Computed values

crystal & system & functional & remark & result \\
\hline
fcc Ir Σ9 (114)[1-10] symmetrical tilt grain boundary containing Cl & segregant areal density 0.8 nm^-2 & r²SCAN & this method missed its lab check; a lower structure may exist & min. E_seg, E(most stable segregation site) − E(most stable site in bulk Ir) -2.15 eV \\
O diffusion along the coincidence interface of Ir(111) with N-terminated wurtzite AlN(000-1) & 4:3 coincidence cell, rotation angle 30°, AlN strained by 1% and 1% & GGA-PBEsol & the same calculation in r2SCAN missed its lab check; an idealized interface; metastable, as the host can rebuild around the defect & segregation energy from the energetically most favorable site in bulk iridium (negative if exothermic) -2.23 eV \\
Ti diffusion along the coincidence interface of Ir(111) with Si-terminated 3C-SiC(111) & matched at 4:3 surface cells, rotated by 30°, SiC strained by 1.9% and 1.9% & GGA-PBEsol & the same calculation in r2SCAN missed its lab check; an idealized interface & segregation energy from the energetically most favorable site in bulk iridium (negative if exothermic) -0.24 eV \\